According to r2SCAN meta-GGA, Al2 Au1 Fe1 Ir2 Ti2 (P-4m2) has a mean Bader charge on titanium atoms of 1.49 e, a mean Bader charge on iron atoms of -0.54 e, a mean Bader charge on iridium atoms of -2.45 e, a mean Bader charge on gold atoms of -1.33 e and a mean Bader charge on aluminum atoms of 1.89 e.

At the r2SCAN meta-GGA level, In3 Sc12 Ti1 (P4/mmm) shows a mean Bader charge on scandium atoms of 0.84 e, a mean Bader charge on titanium atoms of -2.24 e and a mean Bader charge on indium atoms of -2.40 e.

According to r2SCAN meta-GGA, Ag1 C2 O6 Sc1 (C2/c) has a mean Bader charge on silver atoms of 0.73 e, a mean Bader charge on scandium atoms of 2.21 e, a mean Bader charge on carbon atoms of 2.38 e and a mean Bader charge on oxygen atoms of -1.28 e.

According to r2SCAN meta-GGA, Y(SeO4)F (C2/m) has a mean Bader charge on yttrium atoms of 2.39 e, a mean Bader charge on selenium atoms of 3.06 e, a mean Bader charge on oxygen atoms of -1.16 e and a mean Bader charge on fluorine atoms of -0.79 e.

According to r2SCAN meta-GGA, Si2BP (I-42d) has a mean Bader charge on silicon atoms of 2.00 e, a mean Bader charge on boron atoms of -2.20 e and a mean Bader charge on phosphorus atoms of -1.81 e.

According to r2SCAN meta-GGA, Gd1 P1 Pd1 (P6_3/mmc) has a mean Bader charge on gadolinium atoms of 1.71 e, a mean Bader charge on palladium atoms of -0.67 e and a mean Bader charge on phosphorus atoms of -1.04 e.

According to r2SCAN meta-GGA, Ta2Nb3C4 (C2/m) has a mean Bader charge on tantalum atoms of 1.38 e, a mean Bader charge on niobium atoms of 1.64 e and a mean Bader charge on carbon atoms of -1.92 e.

At the r2SCAN meta-GGA level, YMgAg4Al2 (R-3m) shows a mean Bader charge on yttrium atoms of 1.69 e, a mean Bader charge on magnesium atoms of 1.59 e, a mean Bader charge on silver atoms of -1.21 e and a mean Bader charge on aluminum atoms of 0.77 e.

At the r2SCAN+rVV10 level, Br2 I1 In1 (P-1) shows a mean Bader charge on indium atoms of 1.42 e, a mean Bader charge on iodine atoms of -0.37 e and a mean Bader charge on bromine atoms of -0.53 e.

According to r2SCAN meta-GGA, LaMoRuP2 (I-4m2) has a mean Bader charge on lanthanum atoms of 1.54 e, a mean Bader charge on molybdenum atoms of 0.49 e, a mean Bader charge on ruthenium atoms of -0.33 e and a mean Bader charge on phosphorus atoms of -0.85 e.

According to r2SCAN+rVV10, MgZrCl6 (P-31c) has a mean Bader charge on magnesium atoms of 1.74 e, a mean Bader charge on zirconium atoms of 2.46 e and a mean Bader charge on chlorine atoms of -0.70 e.

At the r2SCAN meta-GGA level, Sr2Ni5Zn12 (R-3m) shows a mean Bader charge on strontium atoms of 1.31 e, a mean Bader charge on nickel atoms of -0.32 e and a mean Bader charge on zinc atoms of -0.08 e.

At the r2SCAN meta-GGA level, Hf2Ni2Rh4C (I4/mmm) shows a mean Bader charge on hafnium atoms of 1.79 e, a mean Bader charge on nickel atoms of -0.14 e, a mean Bader charge on rhodium atoms of -0.65 e and a mean Bader charge on carbon atoms of -0.72 e.

At the r2SCAN+rVV10 level, Ca1 F10 Te2 (C2/c) shows a mean Bader charge on calcium atoms of 1.75 e, a mean Bader charge on tellurium atoms of 2.79 e and a mean Bader charge on fluorine atoms of -0.73 e.

According to r2SCAN meta-GGA, Al2 Au1 Cr1 (P4/mmm) has a mean Bader charge on chromium atoms of 0.35 e, a mean Bader charge on gold atoms of -2.51 e and a mean Bader charge on aluminum atoms of 1.08 e.

According to r2SCAN+rVV10, FrYCdS3 (Cmcm) has a mean Bader charge on francium atoms of 0.83 e, a mean Bader charge on yttrium atoms of 2.04 e, a mean Bader charge on cadmium atoms of 0.78 e and a mean Bader charge on sulfur atoms of -1.22 e.

At the r2SCAN meta-GGA level, Au3 Mg3 Zn2 (Immm) shows a mean Bader charge on magnesium atoms of 1.61 e, a mean Bader charge on gold atoms of -1.63 e and a mean Bader charge on zinc atoms of 0.03 e.

According to r2SCAN+rVV10, I12 Ni1 Tb7 (R-3) has a mean Bader charge on terbium atoms of 1.59 e, a mean Bader charge on nickel atoms of -2.71 e and a mean Bader charge on iodine atoms of -0.70 e.

At the r2SCAN meta-GGA level, Ba3 O9 Sr1 Ta2 (P6_3/mmc) shows a mean Bader charge on barium atoms of 1.61 e, a mean Bader charge on strontium atoms of 1.62 e, a mean Bader charge on tantalum atoms of 2.90 e and a mean Bader charge on oxygen atoms of -1.36 e.

According to r2SCAN+rVV10, Hf1 Na2 Te3 (C2/m) has a mean Bader charge on sodium atoms of 0.85 e, a mean Bader charge on hafnium atoms of 1.91 e and a mean Bader charge on tellurium atoms of -1.20 e.

At the r2SCAN meta-GGA level, LaRh2Sn (Pmmn) shows a mean Bader charge on lanthanum atoms of 1.55 e, a mean Bader charge on rhodium atoms of -0.86 e and a mean Bader charge on tin atoms of 0.17 e.

At the r2SCAN meta-GGA level, Co1 Ga2 Hf1 (I4mm) shows a mean Bader charge on hafnium atoms of 1.53 e, a mean Bader charge on cobalt atoms of -0.92 e and a mean Bader charge on gallium atoms of -0.30 e.

At the r2SCAN meta-GGA level, K1 O5 V1 Zr1 (C2/c) shows a mean Bader charge on potassium atoms of 0.86 e, a mean Bader charge on zirconium atoms of 2.71 e, a mean Bader charge on vanadium atoms of 2.29 e and a mean Bader charge on oxygen atoms of -1.17 e.

According to r2SCAN meta-GGA, Co1 Mo12 Si3 (Pmmm) has a mean Bader charge on molybdenum atoms of 0.20 e, a mean Bader charge on cobalt atoms of -0.44 e and a mean Bader charge on silicon atoms of -0.64 e.

According to r2SCAN+rVV10, As1 Br1 Cd1 (P2_1/m) has a mean Bader charge on cadmium atoms of 0.76 e, a mean Bader charge on arsenic atoms of -0.23 e and a mean Bader charge on bromine atoms of -0.52 e.

At the r2SCAN+rVV10 level, C5H3Cl2HgI2N (C2/c) shows a mean Bader charge on mercury atoms of 0.52 e, a mean Bader charge on carbon atoms of 0.28 e, a mean Bader charge on nitrogen atoms of -1.31 e, a mean Bader charge on hydrogen atoms of 0.12 e, a mean Bader charge on iodine atoms of -0.28 e and a mean Bader charge on chlorine atoms of -0.21 e.

At the r2SCAN meta-GGA level, Ca1 Ge1 O6 Se1 (P-31c) shows a mean Bader charge on calcium atoms of 1.69 e, a mean Bader charge on germanium atoms of 2.55 e, a mean Bader charge on selenium atoms of 2.93 e and a mean Bader charge on oxygen atoms of -1.19 e.

According to r2SCAN meta-GGA, Pt2 Rh1 Sc4 (R-3m) has a mean Bader charge on scandium atoms of 1.59 e, a mean Bader charge on rhodium atoms of -1.42 e and a mean Bader charge on platinum atoms of -2.47 e.

At the r2SCAN+rVV10 level, Bi2 La2 P1 Sc2 (I4/mmm) shows a mean Bader charge on lanthanum atoms of 1.33 e, a mean Bader charge on scandium atoms of 1.49 e, a mean Bader charge on bismuth atoms of -1.77 e and a mean Bader charge on phosphorus atoms of -2.12 e.

At the r2SCAN meta-GGA level, Fe1 Ga1 La4 (P-1) shows a mean Bader charge on lanthanum atoms of 0.75 e, a mean Bader charge on iron atoms of -1.29 e and a mean Bader charge on gallium atoms of -1.69 e.

According to r2SCAN meta-GGA, F5 Ir1 K1 (C2/c) has a mean Bader charge on potassium atoms of 0.92 e, a mean Bader charge on iridium atoms of 2.17 e and a mean Bader charge on fluorine atoms of -0.62 e.

According to r2SCAN meta-GGA, Sc2Ni6Si (P-3m1) has a mean Bader charge on scandium atoms of 1.61 e, a mean Bader charge on nickel atoms of -0.57 e and a mean Bader charge on silicon atoms of 0.23 e.